Computed values

According to r²SCAN, BeWN2 (space group P63mc) has a high-frequency dielectric constant ε$_∞$ (r2SCAN) of 10.28.
At the r²SCAN level, LiPtRhO$_4$ (space group No. 91) shows a high-frequency dielectric constant ε$_∞$ (r2SCAN) of 6.08.
At the r²SCAN level, CuBeGaSe$_3$ (space group No. 4) shows a high-frequency dielectric constant ε$_∞$ (r2SCAN) of 7.57.
At the r²SCAN level, AgTaF$_8$ (space group No. 63) shows a high-frequency dielectric constant ε$_∞$ (r2SCAN) of 2.88.
According to r²SCAN, K$_7$LiPb$_8$O$_{12}$ (space group No. 1) has a high-frequency dielectric constant ε$_∞$ (r2SCAN) of 4.59.
According to r²SCAN, KNaAc$_2$N$_4$H$_4$ (space group No. 8) has a high-frequency dielectric constant ε$_∞$ (r2SCAN) of 4.33.
At the r²SCAN level, KCuTe (space group No. 194) shows a high-frequency dielectric constant ε$_∞$ (r2SCAN) of 6.52.
At the r²SCAN level, carbon dioxide (CO$_2$) (space group No. 64) shows a high-frequency dielectric constant ε$_∞$ (r2SCAN) of 2.01.